DFT results

At the DD-PBE0 on HSE06 geometries level, a Si–Zr defect pair (Si_{Al}–Zr_{Al}) in alpha-alumina (charge -1, spin 1/2, about C1 symmetry, nucleus: Al with 6 O at 1.73 to 2.03 Å, 2.89 Å from the atom with the most spin) (remark: this charge is never the stable one) shows an e²qQ/h of ²⁷Al of -10.9 MHz and a spin density integrated over the atom's Voronoi cell of 0.005 electrons.
At the r2SCAN on HSE06 geometries level, substitutional Pd on the Al site in wurtzite aluminum nitride (charge 0, spin 3/2, about C3v symmetry, nucleus: Al with 4 N at 1.87 to 1.90 Å, 3.11 Å from the atom with the most spin, mean of 3 alike) shows an e²qQ/h of ²⁷Al of 2.43 MHz and a spin density integrated over the atom's Voronoi cell of 0.006 electrons.